DFT results

TiV₂Rh₉ [P3̄m1, #164] | r²SCAN+SOC | enthalpy of formation: -0.51 eV/atom
ZrTaAl₄ [F4̄3m, #216] | optB88-vdW (remark: doubtful: it includes the strain energy of another functional's geometry) | enthalpy of formation: -0.34 eV/atom
GaAl3AsP2Sb [Cm] | r2SCAN meta-GGA | enthalpy of formation: -0.50 eV/atom
VWS₄ [Amm2, #38] | vdW-DF-cx | enthalpy of formation: -1.07 eV/atom